| compound | symmetry | method | principal component of the electric field gradient at the phosphorus site [×10²¹ V/m²] | P-site field-gradient asymmetry parameter |
|---|---|---|---|---|
| YCuP | P-6m2 | r2SCAN meta-GGA | -1.39 | 0.00 |